According to transition-state theory on r2SCAN+rVV10 (no better than guessing on published processes), the initial uptake of bis(2,4-dimethylpentadienyl)ruthenium with no inhibitor on pristine Ru(0001) compared to a-TiO2 with a surface OH density of 4.1 per nm² (under 10 Pa of precursor) (remark: this method missed its lab check on sticking probabilities; first steps on ideal surfaces, not a film's selectivity; one patch of a glass that a learned potential made; this approach missed its lab check on selectivity; uptake on Ru(0001) may be too high; uptake on TiO2 may be too high) has a lg of the substrate-to-substrate uptake rate ratio, Ru(0001) divided by TiO2, T = 250 °C of 1.3 and a lg of the substrate-to-substrate uptake rate ratio, Ru(0001) divided by TiO2, T = 350 °C of 1.7.